{"compound": "S-substituted polar orthorhombic ZrO2 (Pca2_1) with S on 1.56% of the anion sites", "system": "unstressed Zr32O63S supercell, single-domain, long axis labelled 1, positive 3 along the polarization relative to the fluorite parent phase", "method": "DFT (LDA)", "remark": "not checked against measurements", "piezoelectric constant e33 [C/m²]": -1.80, "piezoelectric constant e31 [C/m²]": -1.19, "piezoelectric constant e32 [C/m²]": -1.70, "piezoelectric constant e15 [C/m²]": -0.20, "piezoelectric constant e24 [C/m²]": 0.77}
{"compound": "silicon-doped rocksalt Zn0.67Mg0.33O, dopant site fraction 2.08%, compensating cation-vacancy site fraction 2.08%", "system": "zero pressure, one Zn30Mg16SiO48 SQS", "method": "r²SCAN+rVV10", "mean Bader charge of Zn [e]": 1.33, "mean Bader charge of Mg [e]": 1.75, "mean Bader charge of Si [e]": 3.29, "mean Bader charge of O [e]": -1.48}
{"compound": "Pt at the coincidence interface of Rh(111) with Al-terminated α-Al2O3(0001)", "system": "one solute atom per 0.75 nm², matched at 3:1 surface cells, rotated by 30°, Al2O3 strained by -2.2% and -2.2%", "method": "DFT (r2SCAN)", "remark": "this method missed its lab check; an idealized interface, with no sites tried inside the Al2O3; the cell's two interfaces act on each other across the thin layer; the host has moments that may be an artifact", "Rice-Wang change in the work of separation per solute atom (negative if embrittling) (solute on the Rh fracture surface) [eV]": -0.38, "change in the work of separation per area (solute on the Rh fracture surface) [J/m²]": -0.08}
{"compound": "β-Si3N4(10-10) slab capped with 4.5 NH2/nm² and 4.5 NH/nm²", "system": "etch step (*N)2SiF2 + H2O(g) → (*N)SiF2(OH) + *NH (H2O breaking the Si-N back bond; once the site has reacted with 1 HF), A_cell = 1.32 nm²", "method": "transition-state theory on rev-vdW-DF2//r²SCAN+rVV10", "remark": "r2SCAN+rVV10 missed its lab check on barriers; a lower path may exist", "log10 of the rate of crossing the barrier in s⁻¹ (from the gas at 1 Torr, per free site, 250 °C)": -9.3, "log10 of the rate of crossing the barrier in s⁻¹ (from the gas at 1 Torr, per free site, 600 °C)": -4.8, "log10 of the rate constant of crossing the barrier in s⁻¹ (from the adsorbed state, 25 °C)": -17.8, "log10 of the rate constant of crossing the barrier in s⁻¹ (from the adsorbed state, 250 °C)": -5.2, "log10 of the rate constant of crossing the barrier in s⁻¹ (from the adsorbed state, 600 °C)": 1.5}
{"compound": "W_4 on single-layer WS2", "system": "most stable configuration found, no reaction with the surface", "method": "DFT-PBEsol", "remark": "the same calculation in r2SCAN+rVV10 missed its lab check; the intact adatom is only metastable; rests on an intact structure that is metastable against reacting with the surface", "binding energy per atom against isolated adatoms (positive if bound) [eV]": 3.52, "energy to detach one atom as an isolated adatom [eV]": 5.73}
{"compound": "low quartz (SiO2)", "system": "nearest-neighbor C_{O}–C_{Si} pair, lowest-energy configuration for each charge state", "method": "DFT (r2SCAN)", "remark": "not checked against measurements", "relaxation volume (charge +1, Fermi level at the valence band top) [Å³]": -17.5, "relaxation volume (charge +1, Fermi level at the conduction band bottom) [Å³]": -2.6}
{"compound": "4H-SiC", "system": "nearest-neighbor B_{C}–Sc_{Si} pair, 4H polytype, charge -1, spin 1/2, on the hexagonal site of C and the quasi-cubic site of Si, about Cs symmetry, nucleus: Sc with 3 C at 2.11 to 2.15 Å and 1 B at 2.15 Å, part of the defect, 2.15 Å from the atom with the most spin", "method": "PBEsol on HSE06 geometries", "net spin on the atom (in its Voronoi cell) [electrons]": 0.198}
{"compound": "C2H5 on iridium(111) with a Me-amd precoverage of 2.5 per nm²", "system": "1.61 nm² cell, Me-amd: N,N'-dimethylacetamidinate", "method": "RPBE//rev-vdW-DF2", "remark": "the same calculation in rev-vdW-DF2 missed its lab check on clean surfaces", "formation energy (against CH4(g) and H2(g)) [eV]": 2.01}